Computed values

Formula & Space group & System & Theory & Remark & Result \\
\hline
vacancy-compensated Bi-doped Pca2₁ ZrO$_{2}$, Bi on 12.5% of cation sites and vacancies on 3.12% of O sites & - & fully relaxed, one Zr$_{28}$Bi$_{4}$O$_{62}$ special quasirandom structure (SQS), single-domain, x_1 along the long axis and x_3 along P, with P referenced to fluorite & HSE & not checked against measurements & piezoelectric constant e33 -1.54 C/m²; piezoelectric constant e31 -2.17 C/m²; piezoelectric constant e32 -1.83 C/m²; piezoelectric constant e15 -0.46 C/m²; piezoelectric constant e24 0.56 C/m² \\
ZnInGaO4 & R3m & vacancy on O's site, ordered model, (1 Ga + 3 Zn)-coordinated O site, charge +2, no free-carrier scattering, 1e20 defects/cm³, averaged over directions & PBEsol (partly with r2SCAN force constants) + T-matrix and Boltzmann transport & the same calculation in r2SCAN missed its lab check on dopants that give free carriers; the defect's scattering is probably a little low; the real, disordered material conducts heat much less well; probably a little high, from the phonon mesh; a lower structure may have been missed; this charge state may not be the stable one & reduction of the lattice thermal conductivity at 300 K 26 %; added thermal resistivity at 300 K 15 m K/kW \\
clean Mo(110) & - & reaction C2H5O* + H2O → EtOH + OH* at a full inhibitor layer of ethanol (bound by EtOH → C2H5O* + ½ H2; 5.9 per nm²), A = 1.54 nm² per cell & r2SCAN+rVV10 & the reference surface relaxed to a lower form & Bader charge of the reacting H atom at the transition state 0.65 e \\
a-In–Ga–Zn–O with cation ratio In:Ga:Zn = 5:1:3 & - & O atom (neighbours Ga at 1.88 Å (which has 5 O), Zn at 1.90 Å (3 O), In at 2.22 Å (6 O), In at 2.51 Å (6 O); 3.14 Å from the defect) at an O vacancy holding one H (charge +1; as H on metal; the missing O was bonded to 1 Ga and 2 Zn; nearest metals Ga at 1.8 Å, Zn at 2.0 Å, Zn at 2.3 Å, Zn at 2.9 Å and Zn at 3.2 Å) & LAK ΔSCF on r2SCAN geometries & not checked against measurements; a learned potential made the glass; without the cell's charged background, about 0.2 eV higher per unit of positive charge & core-level O 1s binding-energy shift (relative to its element's mean in the defect-free film) 0.44 eV \\
cubic Y$_{2}$O$_{3}$ & #206 & potassium substitutional on yttrium, Wyckoff 8a site, 6-fold coordinated by O, mean neighbour distance 2.28 Å & r2SCAN with HSE06 band edges + a polaron self-interaction correction & - & zero phonon line (electron capture at charge -1) 4.15 eV; relaxation energy (electron capture at charge -1) 1.12 eV; mean phonon energy (electron capture at charge -1) 49 meV; lower bound on the Huang Rhys factor (electron capture at charge -1) 22.7; classical barrier to nonradiative capture (electron capture at charge -1) 2.06 eV; emission width at 300 K (electron capture at charge -1) 0.64 eV \\
amorphous HfO$_{2}$ film on amorphous Al$_{2}$O$_{3}$ & - & Hf atom (bonded to 1 H at 1.90 Å and 7 O at 2.00 to 2.73 Å; bonded to the added H; 1.1 Å into the amorphous HfO2 from the interface) at interstitial H (charge -1; 0.1 Å into the amorphous HfO2 from the interface) in a stack & PBEsol ΔSCF on HSE06 geometries & atoms' shifts narrowly missed their lab check; one small model of the interface; includes a wider rearrangement of the stack; the frozen core made Hf's shifts 21% too large in test molecules & core-level Hf 4f binding-energy shift (relative to the same atom without the defect) -0.58 eV; initial-state part of the Hf 4f shift (relative to the same atom without the defect) -0.53 eV; final-state (screening) part of the Hf 4f shift (relative to the same atom without the defect) -0.05 eV \\
Au(111) under 3% of biaxial compression & - & - & r2SCAN+rVV10 & - & d-band centre of top-layer Au relative to the Fermi level -3.70 eV \\
Pt on Se's site in free-standing monolayer 2H-MoSe2 & - & - & HSE & such sites, shapes and spins missed their lab check & net spin moment (charge -1) 1 μB; distance from the Pt atom to its nearest neighbour, Mo (charge -1) 2.59 Å; Bader charge of the Pt atom (charge -1) -0.54 e \\
formation of MoC$_{4}$F$_{6}$O$_{4}$(g) from 1/2 Mo$_{2}$(O$_{2}$CCF$_{3}$)$_{4}$(s) & - & P$\bar{1}$ molecular crystal with 1 formula unit in the primitive unit cell & rev-vdW-DF2 & this method missed its lab check on differences between like compounds; this functional's sublimation energies depend on the pseudopotentials & static sublimation energy (no vibrations) 411.8 kJ/mol; sublimation enthalpy at 298 K 403.9 kJ/mol \\
methylated amorphous SiO$_{2}$ with 2.8 Si-CH$_{3}$/nm² and 1.4 OH/nm² (model of SiOCH) & - & reaction [C2H3O2]* + Ru(acac)3 → acac* + [C2H3O2]Ru(acac)2 (Ru(acac)3 = tris(acetylacetonato)ruthenium) at a full inhibitor layer of acetic acid (bound by AcOH + OH* → C2H3O2* + H2O; 0.7 per nm²), A = 1.45 nm² per cell & optB88-vdW//r2SCAN+rVV10 & not checked against measurements; a higher saddle may lie on the way; an unconfirmed saddle; one patch of a glass that a learned potential made; the slab may have a lower form & transition-state energy (relative to the separated reactants) 1.07 eV \\
rutile SnO$_{2}$ & #136 & selenium substitutional on oxygen, at the chemical-potential limit giving the lowest formation energy, Δμ(Se) = -0.37 eV, Δμ(O) = -2.54 eV (elemental references) & r2SCAN with HSE06 band edges & not checked against measurements & formation energy with Fermi level at valence band top (charge +1) 1.95 eV; formation energy with Fermi level at valence band top (charge 0) 3.45 eV \\
the gas-phase reaction Rh(acac)(cod) + NH3 → Rh(NH2)(cod) + Hacac & - & acac: acetylacetonato, cod: 1,5-cyclooctadiene & ωB97M-V//PBE0-D3(BJ) & not checked against measurements & reaction enthalpy at 298 K 182.3 kJ/mol; Gibbs energy of reaction at 298 K and 1 bar 164 kJ/mol; Gibbs energy of reaction at 500 K and 1 bar 150 kJ/mol; Gibbs energy of reaction at 700 K and 1 bar 135 kJ/mol \\
pair of neutral Hf and Bi atoms in vacuum & - & lowest electronic state found, relative to the separated-atom limit & scalar-relativistic MP2 & not checked against measurements; lacks spin-orbit coupling, which matters here & interaction energy (2 Å apart) 3.010 eV; interaction energy (2.2 Å apart) -0.775 eV; interaction energy (2.4 Å apart) -1.925 eV \\
reaction AlCpCl2* → AlCl2* + (Cp)* on Al-terminated RuAl(100) & - & - & harmonic transition-state theory on RPBE//rev-vdW-DF2 & the saddle has no imaginary mode on a rigid slab; close to its periodic image, so may depend on the cell's size; the saddle is mainly another motion than the bond's breaking & log10 of the forward rate constant in s⁻¹ (200 °C) 2.7; log10 of the forward rate constant in s⁻¹ (300 °C) 4.3; log10 of the forward rate constant in s⁻¹ (400 °C) 5.4; log10 of the backward rate constant in s⁻¹ (300 °C, per site at unit coverages) 5.4; log10 of the reaction probability per collision from the gas (300 °C) -3.1 \\
PtSi & #62 & randomly placed Si atoms on Pt sites, defect-to-lattice-site ratio 12.0:100, corresponding to 24% of the platinum positions & r2SCAN on PBEsol geometries & the perfect host distorts too; the lattice partly rebuilt itself on relaxing; a cell changed shape, which a film might not allow; not fully relaxed & density of states at the Fermi level 0.26 states/(eV atom) \\
the gas-phase protolysis Rh(CH2CHCH2)(CO)2 + HI → RhI(CO)2 + CH3CHCH2 & - & - & ωB97X-D3(BJ) & - & Rh-I distance (new bond in the first product) 2.53 Å; Rh-I Mayer bond order (new bond in the first product) 0.92; Hirshfeld charge on the Rh in the first product 0.21 e; H-C distance (new bond in the second product) 1.10 Å; H-C Mayer bond order (new bond in the second product) 0.96 \\